First-principles data

| formula | space group | system | functional | remark | result |
|---|---|---|---|---|---|
| ordered W₀.₇₅Mo₀.₂₅Si₂ (0 1 0) surface | Cmmm | 3.9-Å-thick slab | vdW-DF-cx | - | work function 4.50 eV |
| KAlF4 | I-4m2 | (100) surface, 7.3 Å film | GGA-PBE | - | mean distance to the nearest neighbour 1.865 Å; distance between the film's outermost nuclei 6.661 Å; shortest distance between two atoms 1.676 Å |
| Co₃Ge₂SiTi₃ | P3 | lead dopant on a germanium site (next to 6 Co and 3 Ti), substitution level 1/6 | DFT-LDA | doubtful: it includes the strain energy of another functional's geometry | substitution energy 2.22 eV |
| Mn2CoPd | P4/mmm | (110) surface, 6.2 Å film | GGA-PBEsol | - | surface energy 2.16 J/m² |